{"formula": "HgBi2", "sg": "P-3m1, no. 164", "case": "(10-10) surface, 7.8-Å-thick slab", "xc": "PET-MAD-S 1.6 (machine-learned potential)", "γ_surf [J m-2]": 0.4}
{"formula": "Ti4RhCo", "sg": "P4/mmm", "xc": "PBEsol", "N(E) within ~0.2 eV of EF [states/eV per atom]": 0.675, "electron spin polarization in an energy window around EF [%]": 2.72, "Hill-averaged shear modulus GH [GPa]": 79.49, "E_VRH [GPa]": 206.0, "elastic modulus C11 [GPa]": 283.8, "elastic modulus C12 [GPa]": 111.8}
{"formula": "Zr3Se4Te2", "case": "substitutional S on the Te site in a sheet, x_S = 16.7%", "xc": "LDA", "ionisation energy [eV]": 5.4}
{"formula": "orthorhombic silver indium sulfide", "case": "(100) surface, 10.5-Å-thick slab", "xc": "r2SCAN+D4", "γ_surf [J m-2]": 0.5}
{"formula": "Ba2SrHf2O7", "sg": "I4/mmm, no. 139", "case": "substitutional Ca on the Ba site, site fraction 1/4", "xc": "HSE06", "remark": "doubtful: it includes the strain energy of another functional's geometry", "substitutional energy [eV]": 0.5}
{"formula": "Zr3Pt4Si4", "sg": "C2/m, no. 12", "xc": "r2SCAN+SOC", "N(E) within ~0.4 eV of EF [states/eV per atom]": 0.307}
{"formula": "quadruple perovskite CaCu3Mn4O12", "sg": "Im-3, no. 204", "case": "substitutional Fe on the Mn site, x_Fe = 25%", "xc": "r2SCAN", "largest local spin magnetic moment μ_spin [μB]": 3.889}
{"formula": "GeSi3", "sg": "P-4m2, no. 115", "xc": "HSE06", "calculated largest spacing between adjacent energy levels near the Fermi level [eV]": 1.071, "calculated occupied-unoccupied gap [eV]": 1.071}
{"formula": "Ti6CSb", "sg": "R-3, no. 148", "case": "substitutional Bi on the Sb site, site fraction 1/4", "xc": "LDA", "N(E) within ~0.4 eV of EF [states/eV per atom]": 0.874}
{"formula": "Cd7Se5Te2", "sg": "I-4m2, no. 119", "case": "neutral Te vacancy, 28-atom host supercell, chemical potentials taken from the elemental phases", "xc": "vdW-DF-cx", "remark": "doubtful: it includes the strain energy of another functional's geometry", "ΔEf [eV]": 2.5}
{"formula": "BaGaGeH", "sg": "P3m1, no. 156", "case": "(11-20) surface, 8.6-Å-thick slab", "xc": "LDA", "ionisation energy [eV]": 3.6}
{"formula": "CaTl2I4", "sg": "C2/m", "case": "(100) surface, 13.0 Å film", "xc": "HSE06", "remark": "doubtful: the cells may differ in a second way, such as a distortion that only some of them made, so their differences needn't come from the stated change", "calculated min. direct gap [eV]": 3.557}
{"formula": "murdochite-type Mg6MnO8", "xc": "LDA+U", "largest local spin magnetic moment μ_spin [μB]": 2.617}
{"formula": "YAgIn5", "sg": "P4/mmm, no. 123", "case": "substitutional Cu on the Ag site, site fraction 1/4", "xc": "PBEsol", "N(E) within ~0.4 eV of EF [states/eV per atom]": 0.422}
{"formula": "Pb4Sn2S2Te3Se", "sg": "Cm, no. 8", "xc": "PBEsol", "formation energy from the elements [eV atom⁻¹]": -0.4}
{"formula": "V13Pd3", "sg": "Amm2, no. 38", "case": "neutral vanadium vacancy (site 4 of 7), 32 atoms/cell", "xc": "r2SCAN", "max. displacement of host atoms [Å]": 0.125}
{"formula": "Sr5Ge2Sb", "sg": "Fmmm", "case": "neutral Sb-on-Ge antisite, 32-atom cell, from the pure elements", "xc": "r2SCAN+SOC", "remark": "doubtful: it includes the strain energy of another functional's geometry", "ΔEf [eV]": -0.7}
{"formula": "FeRh5Ga4", "sg": "P4/mmm, no. 123", "xc": "HSE06", "N(E) within ~0.2 eV of EF [states/eV per atom]": 0.260, "electron spin polarization in an energy window around EF [%]": -17.64, "largest local spin magnetic moment μ_spin [μB]": 3.701}
{"formula": "RhAuGa3", "sg": "C2/m, no. 12", "case": "(110) surface, 4.4-Å-thick slab", "xc": "r2SCAN", "calculated band gap Eg [eV]": 0.0}
{"formula": "YSc4In3N8", "sg": "Cm", "case": "P substituting for N (site 7 of 8), 1 in 16", "xc": "r2SCAN", "a [Å]": 10.46, "unit-cell edge length b [Å]": 4.672, "lattice constant c [Å]": 9.347, "mean dopant-site bond length (CN = 6) [Å]": 2.494, "ΔV/V (per-atom volumes) [%]": 4.009}
{"formula": "CdBeZnHgTe4", "sg": "I-4, no. 82", "xc": "WC", "ΔH_mix relative to CdZn2HgTe4 (I-4) and CdBe2HgTe4 (I-4) [meV per atom]": 1.888, "harmonic average of the effective mass of holes over crystal directions [m_0]": 0.178}
{"formula": "Y6In3O2", "sg": "I4/mmm", "case": "(101) surface, 9.1 Å film", "xc": "r2SCAN", "γ_surf [J m-2]": 1.0}
{"formula": "Ti2ZrMoC4", "sg": "R3m, no. 160", "xc": "PET-OMAD-S (machine-learned potential)", "remark": "without LO-TO splitting", "highest optical phonon frequency at Γ [1/cm]": 694}
{"formula": "Y2ScGa6", "sg": "P-31m", "case": "neutral Ga-on-Sc antisite, 54-atom cell, from the pure elements", "xc": "PET-OMat-S (machine-learned potential)", "ΔEf [eV]": 2.6}
{"formula": "MnSnS4", "sg": "P2/m, no. 10", "xc": "LDA", "remark": "without LO-TO splitting", "highest optical phonon frequency at Γ [1/cm]": 347}
{"formula": "Pb3SnSe4", "sg": "I4/mmm, no. 139", "xc": "HISS", "calculated min. direct gap [eV]": 0.283}
{"formula": "KC", "sg": "I41/acd", "case": "B substituting for C, 1 in 16", "xc": "r2SCAN+D4", "substitutional energy [eV]": 2.3}
{"formula": "MgCd3Zn2S6", "case": "(10-10) film, about 12 Å thick ({11-20} on the underlying hexagonal axes), with Se for the outermost S", "xc": "HSEsol", "calculated band gap Eg [eV]": 3.1}
{"formula": "YH6Cu3O6Cl3", "sg": "P-3m1, no. 164", "xc": "PBEsol", "remark": "not the ground state", "largest local spin magnetic moment μ_spin [μB]": 0.640}
{"formula": "PdAuCuSn2", "sg": "P3m1, no. 156", "xc": "r2SCAN+SOC", "N(E) within ~0.2 eV of EF [states/eV per atom]": 0.308}
{"formula": "MoIr3", "sg": "P63/mmc", "case": "Cr substituting for Ir, 1 in 18", "xc": "PBEsol", "N(E) within ~0.4 eV of EF [states/eV per atom]": 0.582}
{"formula": "VAu", "sg": "P2_1/m, no. 11", "case": "(100) surface, 5.5-Å-thick slab", "xc": "HISS", "remark": "doubtful: it includes the strain energy of another functional's geometry", "γ_surf [J m-2]": 1.3}